{"formula": "ZrMoN", "sg": "P4/nmm", "case": "start: r²SCAN", "xc": "G₀W₀@r2SCAN", "quasiparticle renormalization factor Z at EF from G₀W₀ on top of r²SCAN": 0.72, "G0W0/r2SCAN relative band narrowing at EF [%]": 1, "occupied quasiparticle bandwidth from one-shot GW on r2SCAN [eV]": 7.16}
{"formula": "ikunolite (Bi4S3)", "case": "start: r²SCAN", "xc": "G₀W₀@r2SCAN", "quasiparticle renormalization factor Z at EF from G₀W₀ on top of r²SCAN": 0.72, "G0W0/r2SCAN relative band narrowing at EF [%]": -6, "occupied quasiparticle bandwidth from one-shot GW on r2SCAN [eV]": 6.49}